Computed values

ordered In0.2Al0.8N [Imm2, No. 44] by AK13 -> electron effective mass m* 0.37 m₀
Hf2SnPbO8 [C2, No. 5] by r2SCAN meta-GGA -> electron effective mass m* 0.47 m₀
Cs2K3LiF6 [C2, No. 5] by DFT (PBEsol) -> electron effective mass m* 0.56 m₀
AgGaGeSe4 [I-4] by WC -> electron effective mass m* 0.12 m₀
Tl3TeCl [C2/m] by r2SCAN+rVV10 -> electron effective mass m* 0.49 m₀
ordered Al0.8Ga0.2N [Immm, No. 71] by r2SCAN meta-GGA -> electron effective mass m* 0.55 m₀
Cs2TlTaSe4 [I-42m] by rev-vdW-DF2 -> electron effective mass m* 0.94 m₀
Ba2AgSbO6 [I4/m, No. 87] by r2SCAN meta-GGA -> electron effective mass m* 2.29 m₀
CaIn2Te4 [Cccm, No. 66] by DFT (PBEsol) -> electron effective mass m* 0.27 m₀
HgMg5S4Te2 [R3, No. 146] by r2SCAN meta-GGA -> electron effective mass m* 0.29 m₀
CsKPtH2 [R3m, No. 160] by TM -> electron effective mass m* 0.71 m₀
La2InFeO6 [R-3, No. 148] by r2SCAN meta-GGA (remark: not the ground state; doubtful) -> electron effective mass m* 4.10 m₀
SrCaNCl [R3m, No. 160] by DFT (PBEsol) -> electron effective mass m* 0.55 m₀
HfTeH2 [I4mm] by r2SCAN meta-GGA -> electron effective mass m* 0.41 m₀
BeZnSi2Sb3P [P1, No. 1] by r2SCAN meta-GGA -> electron effective mass m* 0.44 m₀
Al8PAs3Sb4 [R3m, No. 160] by r2SCAN meta-GGA (remark: doubtful) -> electron effective mass m* 0.38 m₀